Simulation summary

Task: estimate the r2SCAN-D4//ωB97X-D3(BJ) result for the gas-phase dissociative electron attachment e⁻ + Nb(NtBu)(OH)2 → Nb(NtBu)(OH)⁻ + OH (remark: not checked against measurements; a ground state's spin is unsure).
Answer: minimum energy thermochemically required for the reaction at 0 K 4.42 eV

Q: What does ωB97M-V//ωB97X-D3(BJ) give for gas-phase PF3⁺ formation via e⁻ + IrH(PF3)3 → IrH(PF3)2 + PF3⁺ + 2e⁻ (remark: not checked against measurements)?
A: The minimum energy thermochemically required for the reaction at 0 K is 13.55 eV.

Q: What does B2GP-PLYP-D3(BJ)//ωB97X-D3(BJ) give for the gas-phase dissociative ionization e⁻ + SnCp(OH) → Sn(OH)⁺ + Cp + 2 e⁻ (remark: not checked against measurements)?
A: The minimum energy thermochemically required for the reaction at 0 K is 9.48 eV.

Q: What does PBE0-D3(BJ)//ωB97X-D3(BJ) give for the gas-phase DEA reaction MoCl2Br2 + e⁻ → MoCl2Br⁻ + Br (remark: not checked against measurements)?
A: The minimum energy thermochemically required for the reaction at 0 K is 0.38 eV.